First-principles data

SiO₂ on (001)-oriented Si (structure model 3), Si dangling bond (backed by three Si, a centre of the Pb family) with added O near the interface, 0.9 Å into the Si from interface 1; r2SCAN (remark: one site in one model; a lower structure may be missing; the passivant also bonds to other atoms; includes a wider rearrangement of the stack; its rebonding leaves an atom further out short of a bond; the same calculation in HSE06 missed its lab check); transition level above valence band of Si (+1/0): 0.01 eV
Ge on Si's site near the interface of HfO2/SiO2 on Si(001), 0.7 Å into the amorphous SiO2 from interface 2, the first interface of SiO2 with HfO2, at a site bonded to 4 O; HSE06 (remark: one site in one model; includes a wider rearrangement of the stack; not converged with the cell's size; this method missed its lab check); transition level above valence band of Si (0/-2): 0.18 eV; transition level below conduction band of Si (0/-2): 0.95 eV; transition level above valence band of amorphous SiO2 (0/-2): 3.73 eV; transition level below conduction band of amorphous SiO2 (0/-2): 3.74 eV; transition level above valence band of amorphous HfO2 (0/-2): 3.37 eV; transition level below conduction band of amorphous HfO2 (0/-2): 2.18 eV
a Si vacancy near the interface of Si3N4 on Si(001), 3.8 Å into the Si from interface 1, at a site bonded to 4 Si; r2SCAN (remark: one site in one model; one charge is only metastable; includes a wider rearrangement of the stack; the same calculation in HSE06 missed its lab check); transition level above valence band of Si (+2/+1): -0.04 eV
silicon vacancy close to the Si(001)/HfO₂ interface, 4.6 Å into the Si from interface 2, the lower (001) face of Si against HfO2, at a site bonded to 4 Si; TASK (remark: one site in one model; a nearby site is lower; a lower state of another sort isn't counted; the defect moves or rebonds away from this site; not converged with the cell's size; the same calculation in HSE06 missed its lab check); transition level above valence band of Si (0/-1): 0.81 eV; transition level above valence band of Si (-1/-2): 0.90 eV
V_O near the Al₂O₃/Si(001) interface, 5.3 Å into the amorphous Al2O3 from interface 2, the lower (001) face of Si against Al2O3, at a site bonded to 3 Al; HSE06 (remark: one site in one model; includes a wider rearrangement of the stack; not converged with the cell's size; a lower structure may be missing; this method missed its lab check); transition level above valence band of Si (+2/0): 0.81 eV; transition level below conduction band of Si (+2/0): 0.32 eV; transition level above valence band of amorphous Al2O3 (+2/0): 3.81 eV; transition level below conduction band of amorphous Al2O3 (+2/0): 1.62 eV
a Si vacancy near the interface of Si2N2O on Si(001), 5.2 Å into the Si from interface 1, at a site bonded to 4 Si; HISS (remark: one site in one model; a metastable level in HSE06; a nearby site is lower; a lower state of another sort isn't counted; the same calculation in HSE06 missed its lab check); transition level above valence band of Si (+1/0): 0.05 eV
interstitial H near the interface of ZrO2/SiO2 on Si(001), 2.4 Å into the amorphous ZrO2 from interface 2, the first interface of SiO2 with ZrO2, bonded to 1 O at charge +1, bonded to 2 Zr at charge -1; TASK (remark: one site in one model; a metastable level in HSE06; the H stays a proton, with its electrons on the stack's own atoms; not converged with the cell's size; the same calculation in HSE06 missed its lab check); transition level above valence band of Si (+1/0): 1.00 eV
F-decorated regular Si-Si bond near the Si₄O₅N₂/Si(001) interface, 0.1 Å into the amorphous Si4O5N2 from interface 2; TASK (remark: one site in one model; its depth differs with its charge; the same calculation in HSE06 missed its lab check); transition level above valence band of Si (+1/0): 0.24 eV